{"compound": "diffusion of Mg along the Cu(111)–β-Si3N4(0001) coincidence boundary", "system": "periodic interface cell with 9:1 surface cells, 0° between the lattices, Si3N4 strain -0.3% × -0.3%", "method": "DFT-r2SCAN", "remark": "this method missed its lab check; an idealized interface", "ΔE_sub of Mg relative to the most stable Mg state there [eV]": 0.00, "substitutional magnesium–copper vacancy pair energy relative to the most stable magnesium state there [eV]": 0.21}